Compound & Symmetry & Functional & Reflectance (450 nm) [%] & Reflectance (550 nm) [%] & Reflectance (633 nm) [%] & Reflectance (650 nm) [%] \\
\hline
PtAg3 & R-3m & r2SCAN meta-GGA & 51 & 70 & 76 & 77 \\